Simulation summary

HSE06 gives Sn2O(CN2) (space group Pccn) a calculated E_g (direct) of 2.13 eV and a calculated E_gap with SO coupling of 1.74 eV.

HSE06 gives Cs3Te2S (space group C2/m, monoclinic) a calculated E_g (direct) of 1.85 eV and a calculated E_gap with SO coupling of 1.60 eV.